Within DFT-LDA, In2S2BrI (Cm) is found to have a calculated band gap of 1.30 eV.
Be$_3$Zn$_2$SeTe$_4$ (R3m) ([11$\bar{2}$0] axis strained uniaxially by -2.25%) was studied in GGA-PBEsol, where its lowest optical phonon at the zone centre (negative if imaginary) equals 36.64 cm⁻¹.
Within r2SCAN meta-GGA, Mg$_2$Y$_2$Cu$_2$AsP$_3$ (Cm) is found to have a volume of 19.3 Å³ per atom.
Within optB86b-vdW, Ag$_4$Ge$_2$S$_4$TeSe (Cm) (remark: doubtful: it includes the strain energy of another functional's geometry) is found to have an energy of mixing from Ag2GeS2Se and Ag2GeS2Te in the Cmc21 structure of 2.965 meV/atom.